Simulation summary

HSE06 hybrid DFT predicts that V_O near the a-La₂O₃/a-SiO₂ interface (2.4 Å into the amorphous La2O3 from interface 1, total charge 0, reaction: the O vacancy + H2 → 2 H on its cations) (remark: one path at one site in one model; a lower spin state wasn't relaxed; not checked against measurements) has a FS energy referenced to the separated reactants, neutral site and gas-phase H₂ of -1.48 eV.
r2SCAN meta-GGA gives V_O near the a-Al₂O₃/a-SiO₂ interface (5.2 Å into the amorphous Al2O3 from interface 1, total charge 0, reaction: among the atoms of the O vacancy + H2, a step that breaks Al-O, Al-H, Al-H, Al-O, Al-H and Al-O and forms Al-O, Al-O, Al-O and Al-H) (remark: one path at one site in one model; the products have a lower arrangement; the end differs between HSE06 and r2SCAN; not checked against measurements) a FS energy referenced to the separated reactants, neutral site and gas-phase H₂ of -0.80 eV.